Within PET-MAD-S 1.6 (machine-learned potential), Ti2RuNiBi2 (I-42d) (biaxially strained by +1.6% in the (001) plane, cell otherwise fixed) is found to have an E_strain of 8.093 meV/atom and an average in-plane stress (σ_xx + σ_yy)/2 (tensile > 0) of 4.118 GPa.

Within GGA-PBEsol, AgZnGaS3 (Cm) is found to have an electron effective mass of 0.14 mₑ.

Sn4ZnTe5 (I4/mmm) was studied in r2SCAN meta-GGA, where its calculated density equals 6.349 g/cm³, its mean nearest-neighbour (NN) spacing equals 2.976 Å, its a equals 4.462 Å, its length of lattice vector c equals 30.96 Å and its mean Zn-site bond distance (CN = 6) equals 3.041 Å.

Within GGA-PBEsol, Na3MoO4 (I-42m) (lattice fixed to that of Na3CrO4) is found to have a net magnetic moment μ of 0.12 Bohr magnetons per atom.

A 2D form of GeBiSbTe4 was studied in HSE06 hybrid DFT (remark: doubtful), where its ionization potential equals 5.45 eV.

Within PET-OMAD-S (machine-learned potential), La2Pt8NiPd (P6/mmm) (-1% isotropic strain within the (10-10) plane) is found to have a mean atomic volume of 17.8 A^3/atom.

HfSnS3Se (Cm) was studied in HSE06+D3(BJ), where its theoretical band-gap energy equals 0.59 eV.

Na5CuO2Te (P4/mmm) was studied in rev-vdW-DF2 (remark: doubtful: it includes the strain energy of another functional's geometry), where its formation enthalpy equals -1.16 eV atom⁻¹.

NbWCo6 (P-3m1) (lattice fixed to that of NbWIr6) was studied in r2SCAN meta-GGA, where its net magnetic moment μ equals 0.80 Bohr magnetons per atom.

Pd3IrGe4 (C2/m) was studied in MACE-MPA-0 (machine-learned potential), where its formation enthalpy equals -0.34 eV atom⁻¹.

Within GGA-PBEsol, Mn4Rh4CoIr3Si4 (P-43m) is found to have a formation enthalpy of -0.47 eV atom⁻¹.

hafnium disulfide (HfS2) (P63/mmc) was studied in HSEsol, where its theoretical minimum direct band gap equals 1.765 eV.

NaFeF6 (R-3) was studied in MS1, where its net magnetic moment μ equals 0.38 Bohr magnetons per atom.

CdLi5 (P-62m) was studied in GGA-PBEsol, where its calculated density equals 2.230 g/cm³, its mean nearest-neighbour (NN) spacing equals 2.886 Å, its a equals 5.102 Å, its length of lattice vector c equals 4.861 Å and its mean Li-site bond distance (CN = 12) equals 2.960 Å.

AuCuFe2O4 (P-6m2) (+2.4% isotropic strain within the (0001) plane) was studied in PET-OMat-S (machine-learned potential), where its E_strain equals 9.289 meV/atom and its average in-plane stress (σ_xx + σ_yy)/2 (tensile > 0) equals 4.761 GPa.

Mn2Ta5 (I4/mmm) was studied in r2SCAN meta-GGA, where its mean atomic volume equals 17.0 A^3/atom.